{"formula": "monoclinic ordered Zr0.5Ti1.5VSi3", "sg": "Pm", "case": "neutral zirconium-on-titanium antisite (Zr(Ti)) (next to 8 Si, 2 Ti and 2 Zr), supercell of 24 atoms", "xc": "DFT-r2SCAN", "density of states within about 0.4 eV of the Fermi level [states/eV per atom]": 0.587}
{"formula": "(010) monoclinic Sc2FeSi2 surface", "sg": "C2/m", "case": "film thickness 5.9 Å", "xc": "DFT-PBEsol", "calculated band gap [eV]": 0.00}
{"formula": "cubic CoCu2", "sg": "Fm-3m", "xc": "MACE-MPA-0 (machine-learned potential)", "volume [Å³/atom]": 14.6}
{"formula": "Sc4BiS2", "sg": "P21/m", "case": "neutral Sc vacancy (4-fold site), 28-atom cell", "xc": "TM", "density of states within about 0.4 eV of the Fermi level [states/eV per atom]": 0.602}
{"formula": "orthorhombic Li2SrAsH", "sg": "Cmcm", "case": "neutral lithium self-interstitial (Li(i)), vs. pure elements, 40 atoms/cell", "xc": "BLYP", "remark": "doubtful: it includes the strain energy of another functional's geometry", "formation energy [eV]": 1.96}
{"formula": "(10-10) hexagonal Sc3Pt3CuGe2 surface", "sg": "P-62m", "case": "film thickness 11.4 Å", "xc": "DFT-r2SCAN", "mean distance to the nearest neighbour [Å]": 2.564, "distance between the film's outermost nuclei [Å]": 10.17, "shortest distance between two atoms [Å]": 2.503}
{"formula": "Ca2Bi2Se5", "sg": "P-3m1", "case": "Mg substituting for Bi, 1 in 8", "xc": "DFT (LDA)", "remark": "doubtful: it includes the strain energy of another functional's geometry", "substitution energy [eV]": -0.91}
{"formula": "kesterite-type Cu2ZnSnS4", "case": "tin-site rhodium (RhSn), substitution level 1/4", "xc": "DFT (LDA)", "remark": "doubtful: the moment doesn't fit the electron count, so bands are partly filled on this k-mesh", "net spin moment of the cell [μB]": 0.894, "largest spin moment on one atom [μB]": 0.395}